Computed values

compound & theory & remark & result & experimental value \\
\hline
a-Al2O3/crystalline HfZrC2 interface, interfacial oxygen 7 nm⁻² & r²SCAN with HSE06 band edges & a learned potential made the glass; doubtful & hole barrier 4.298 eV & - \\
a-HfO2/SbSi interface & r²SCAN with HSE06 band edges & a learned potential made the glass; doubtful & hole barrier 3.774 eV & - \\
ReTa on amorphous Al2O3 & r²SCAN with HSE06 band edges & a learned potential made the glass; doubtful & hole barrier 4.622 eV & - \\
a-Zn0.9Sr0.1O gate dielectric on GaN & r²SCAN with hybrid band edges & a learned potential made the glass & hole barrier 0.393 eV & - \\
a-HfO2/largely disordered Ba3Hf interface, interfacial oxygen 4.5 nm⁻² & r²SCAN with HSE06 band edges & a learned potential made the glass; doubtful & hole barrier 4.613 eV & - \\
a-P0.5Sc0.5O1.22N0.52 gate dielectric on 4H-SiC & r²SCAN with hybrid band edges & a learned potential made the glass & hole barrier 1.007 eV & - \\
a-SiO2/Hf3Ru interface & r²SCAN with HSE06 band edges & a learned potential made the glass; doubtful & hole barrier 5.426 eV & - \\
a-Si3N4 gate dielectric on Si (111) & r²SCAN with HSE06 band edges & this method missed its lab check & hole barrier 1.57 eV; photoemission threshold 2.20 eV & the interface of Si with Si3N4 (amorphous): valence band offset 1.78 eV (in size, film, (001) face, face is that of the Si substrate) \\
a-HfO2/MoTa interface & r²SCAN with HSE06 band edges & a learned potential made the glass; doubtful & hole barrier 4.086 eV & - \\
a-HfO2/V3W interface & r²SCAN with HSE06 band edges & a learned potential made the glass; doubtful & hole barrier 4.174 eV & - \\
a-Al2Hf2O7 gate dielectric on 4H-SiC (0001) & r²SCAN with dielectric-dependent hybrid r²SCAN band edges & a learned potential made the glass; this method failed its lab check & hole barrier 2.36 eV; photoemission threshold 4.63 eV & - \\
a-SiO2/Cu3Ru interface & r²SCAN with HSE06 band edges & a learned potential made the glass; doubtful & hole barrier 5.12 eV & - \\
a-ZrO2/Ru3Ni interface & r²SCAN with HSE06 band edges & a learned potential made the glass; doubtful & hole barrier 3.441 eV & - \\
a-Al2O3/NiTi interface & r²SCAN with HSE06 band edges & a learned potential made the glass; doubtful & hole barrier 4.515 eV & - \\
crystalline Y on amorphous Al2O3 & r²SCAN with HSE06 band edges & a learned potential made the glass; doubtful & hole barrier 5.096 eV & - \\
a-ZrO2/Pt3Ni interface & r²SCAN with HSE06 band edges & a learned potential made the glass; doubtful & hole barrier 2.937 eV & - \\